First-principles data

With DFT (r2SCAN), we obtain for Ti4Co3 (R-3) a free-carrier plasma frequency of 2.55 eV, a vF,rms of 2.16 ×10⁵ m/s, a ρλ of 18.7 ×10⁻¹⁶ Ω m², a smallest intraband plasma frequency of 2.49 eV, an ωp,max of 2.66 eV and a figure of merit ρλ along the optimal transport axis of 17.3 ×10⁻¹⁶ Ω m². Calculations on NiPtGa6 (C2/m, No. 12) with DFT (r2SCAN) yield a free-carrier plasma frequency of 6.13 eV, a vF,rms of 8.54 ×10⁵ m/s, a ρλ of 11.7 ×10⁻¹⁶ Ω m², a smallest intraband plasma frequency of 5.72 eV, an ωp,max of 6.54 eV and a figure of merit ρλ along the optimal transport axis of 10.3 ×10⁻¹⁶ Ω m². Calculations on ScTiRhPt (F-43m, No. 216) with DFT (r2SCAN) yield a free-carrier plasma frequency of 5.67 eV, a vF,rms of 4.58 ×10⁵ m/s and a ρλ of 7.15 ×10⁻¹⁶ Ω m². Calculations on ZnGa2AlAs4 (I-42m, No. 121) with DFT (r2SCAN) yield a free-carrier plasma frequency of 3.58 eV, a vF,rms of 5.72 ×10⁵ m/s and a ρλ of 23.1 ×10⁻¹⁶ Ω m². Calculations on Ca2Ru2B2C (C2/m, No. 12) with DFT (r2SCAN) yield a free-carrier plasma frequency of 3.15 eV, a vF,rms of 3.14 ×10⁵ m/s, a ρλ of 18.7 ×10⁻¹⁶ Ω m², a smallest intraband plasma frequency of 1.64 eV, an ωp,max of 3.73 eV and a figure of merit ρλ along the optimal transport axis of 13.6 ×10⁻¹⁶ Ω m². With DFT (r2SCAN), we obtain for Y2Sc3Ga4 (P21/c, No. 14) a free-carrier plasma frequency of 1.63 eV, a vF,rms of 1.99 ×10⁵ m/s, a ρλ of 40.4 ×10⁻¹⁶ Ω m², a smallest intraband plasma frequency of 1.36 eV, an ωp,max of 1.86 eV and a figure of merit ρλ along the optimal transport axis of 32.6 ×10⁻¹⁶ Ω m². Calculations on RhHfTe4 (P2/m, No. 10) with r²SCAN+rVV10 yield a free-carrier plasma frequency of 2.70 eV, a vF,rms of 4.44 ×10⁵ m/s, a ρλ of 32.0 ×10⁻¹⁶ Ω m², a smallest intraband plasma frequency of 1.06 eV, an ωp,max of 3.72 eV and a figure of merit ρλ along the optimal transport axis of 18.3 ×10⁻¹⁶ Ω m². Calculations on Ta2PdPt9 (P4/mmm, No. 123) with DFT (r2SCAN) yield a free-carrier plasma frequency of 3.56 eV, a vF,rms of 3.66 ×10⁵ m/s, a ρλ of 16.6 ×10⁻¹⁶ Ω m², a smallest intraband plasma frequency of 2.30 eV, an ωp,max of 4.05 eV and a figure of merit ρλ along the optimal transport axis of 13.7 ×10⁻¹⁶ Ω m².